First-principles data

Crystal	Space group	Case	Functional	Remark	Result
RuIr2Co	P4/mmm	(110) slab, slab thickness = 5.7 Å	GGA-PBEsol	doubtful	spin polarisation of the electronic states near the Fermi level -31.53 %
ZrMoN2	R-3	Nb substituting for Zr (site 2 of 2), 1 in 12	HSE12s	-	electronic density of states near the Fermi level (within about 0.4 eV) 0.238 states/eV per atom
Pd6CuGa5	P2/m	-	HSE12s	-	calculated electronic band gap 0.00 eV
HfTi2Sb	Cmcm	(001) slab, slab thickness = 7.8 Å	MS-PBEl	-	vacuum work function 3.86 eV
Cs2RbScF6	Fm-3m	(110) surface, 6.6 Å film	r²SCAN	-	EA 0.93 eV
HfZr2	P6/mmm	(10-10) slab, slab thickness = 12.9 Å	HSE	-	vacuum work function 3.17 eV
TiPtGa	P63/mmc	(11-20) slab, slab thickness = 4.4 Å	TM	doubtful: it includes the strain energy of another functional's geometry	specific surface energy 2.02 J/m2
PdSe6Cl2	P21/c	Te substitutional on Cl (TeCl), x_Te = 12.5%	HISS	-	calculated occupied-unoccupied gap 1.092 eV; net magnetic moment of the simulation cell (spin only) 1 μB; maximum local spin moment 0.395 μB
YNp3Sb4	Pm-3m	-	GGA-PBEsol	-	electronic density of states near the Fermi level (within about 0.4 eV) 2.706 states/eV per atom; spin polarisation of the electronic states near the Fermi level 93.54 %; Hill-averaged shear modulus G_H 27.86 GPa; Young's modulus (Voigt–Reuss–Hill average) 73.55 GPa; highest Γ-point phonon frequency of the simulation cell 174.0 cm⁻¹; maximum local spin moment 3.612 μB
double perovskite La2ZnRhO6	-	(010) slab, slab thickness = 11.3 Å	GGA-PBEsol	-	electronic density of states near the Fermi level (within about 0.2 eV) 0.537 states/eV per atom; spin polarisation of the electronic states near the Fermi level -60.57 %; maximum local spin moment 0.547 μB
HfZrZn4	-	(100) film, about 8 Å thick ({11-20} on the underlying hexagonal axes), with Li for the outermost Zn	HSE	-	calculated electronic band gap 0.00 eV
Cu2AlBSe4	I-4	(100) slab, slab thickness = 5.4 Å	HSE	doubtful: the cells may differ in a second way, such as a distortion that only some of them made, so their differences needn't come from the stated change	EA 4.21 eV